Calculated properties

When the ruthenium iridium oxide RuIrO$_{4}$ [Cmmm] is calculated with time-dependent r2SCAN, the main peak of electron energy loss by TDDFT is 32.1 eV.
We ran time-dependent r2SCAN on the calcium copper silicide CaCuSi$_{2}$ [P2$_{1}$/m] and found that its main peak of electron energy loss by TDDFT is 15.9 eV.
When the indium aluminum phosphide In$_{2}$AlP$_{3}$ [I-4m2] is calculated with time-dependent r2SCAN, the main peak of electron energy loss by TDDFT is 14.9 eV.
When Be$_{2}$Si$_{2}$AsP$_{3}$ [C2] is calculated with time-dependent r2SCAN, the main peak of electron energy loss by TDDFT is 18.6 eV.
We ran time-dependent r2SCAN on MnP-type RuP and found that its main peak of electron energy loss by TDDFT is 24.8 eV.
When the zirconium cobalt silicide Zr$_{2}$CoSi$_{2}$ [C2/m] is calculated with time-dependent r2SCAN, the main peak of electron energy loss by TDDFT is 19.0 eV.
We ran time-dependent r2SCAN on wurtz-stannite Cu$_{2}$FeSiS$_{4}$ and found that its main peak of electron energy loss by TDDFT is 20.1 eV.
We ran time-dependent r2SCAN on the titanium molybdenum nitride TiMoN$_{2}$ [P6$_{3}$/mmc] and found that its main peak of electron energy loss by TDDFT is 27.2 eV.